DFT results

formula  system  theory  remark  result
C_O with added H near the a-HfO₂/a-InGa₃Zn₂O₈ interface  z = 6.8 Å into amorphous InGa₃Zn₂O₈, with z = 0 at interface 2  hybrid DFT (HSE06)  one site in one model  net spin moment (charge state +4) 1 μB; largest Hirshfeld spin of one atom, on C (charge state +4) 0.34 μB
zeta-niobium(V) oxide  point defect Pt_Nb  hybrid DFT (HSE06)  -  emission width at 300 K (electron capture at charge 0) 0.71 eV
amorphous Ga-Zn oxide (Ga:Zn = 1:1)  O atom (bonded to 2 Ga and 2 Zn; 3.03 Å from the defect) at an O vacancy (charge +2; the missing O was bonded to 1 Ga and 2 Zn; nearest metals Zn at 2.5 Å, Zn at 2.5 Å, Ga at 2.8 Å, Ga at 3.1 Å and Ga at 3.4 Å)  HSE06 on r²SCAN geometries  such values missed their lab check; a learned potential made the glass; includes a lasting rearrangement of the glass  quadrupole coupling C_Q of ¹⁷O 3.38 MHz
initially bare rutile SnO2(110), after replacing 0.8 O per nm² by S  surface unit cell of 1.29 nm²  rev-vdW-DF2//r²SCAN+rVV10  sensitive to the slab's thickness  shift of the vacuum level from the unmodified surface (against the potential deep in the slab) -0.01 eV